{"formula": "Li3Zn4GaAl2Si10S10", "sg": "Cm", "xc": "HSE06", "theoretical least direct gap [eV]": 1.17}